{"formula": "free-standing (100) slab of tetragonal (P42/nmc) HfO2 with 8 cation layers", "case": "hkl in the 3.6 × 3.6 × 5.2 Å cell setting, 1 HCl/37 Å² adsorbed on each face", "xc": "PBEsol on r2SCAN+rVV10 geometries", "remark": "not checked against measurements; rough, as the bare film leaves this phase", "energy change from the bare film (per HCl taken up, negative if favorable) [eV]": -1.654}
{"formula": "unsupported (011) nanosheet comprising 8 cationic layers of orthorhombic Pca21-ZrO2", "case": "polar axis along c, 3 HF adsorbed on each surface per 38 Å² cell", "xc": "LDA on r2SCAN+rVV10 geometries", "remark": "not checked against measurements; includes the effect of the field from its faces' net charge; rough, as the bare film leaves this phase", "energy change from the bare film (per HF taken up, negative if favorable) [eV]": -1.868}
{"formula": "a free-standing (100) film of 8 cation layers cut from tetragonal (P42/nmc) Hf0.5Zr0.5O2", "case": "indexed on a 3.6 × 3.6 × 5.2 Å cell, Hf and Zr in alternate planes, with 1 × (O replaced by 2 F) on each face per 37 Å² cell", "xc": "PBEsol on r2SCAN+rVV10 geometries", "remark": "not checked against measurements; it may have no barrier to the lower form; rough, as the bare film leaves this phase; only metastable", "energy change from the bare film (per O replaced by 2 F, taking up HF and giving off H2O, negative if favorable) [eV]": -2.147}
{"formula": "a free-standing (0001) film of 2 cation layers cut from wurtzite (P63mc) AlN", "case": "2×2 cell, with 3 × (F⁻ added on the positive face and H⁺ added on the negative face) per 33 Å² cell", "xc": "PBEsol on r2SCAN+rVV10 geometries", "remark": "not checked against measurements; rough, as the bare film leaves this phase", "energy change from the bare film (per pair of charges put on the faces, taking up HF, negative if favorable) [eV]": -2.062}